Calculated properties

Compound  Space group  Theory  Remark  Calculated density [g/cm3]
CrPt₅As  P4/mmm, tetragonal  r2SCAN  -  16.6
Ba₃YPd₂O₉  P6₃/mmc, hexagonal  r2SCAN  -  6.46
Sr2Ag(AsO4)2  C2/m  r2SCAN  -  4.49
BaZrGeO₅  C2/c, monoclinic  r2SCAN  elastically unstable  5.26
NiRh3In4  I4/mmm  r2SCAN  elastically unstable  10.6
Y₂Bi₂O₇  Cm, monoclinic  r2SCAN  -  7.40
La₄Cu₃Ge  Pmm2, orthorhombic  r2SCAN  -  6.62
TiNiBi  Pmma  r²SCAN+rVV10  elastically unstable  8.75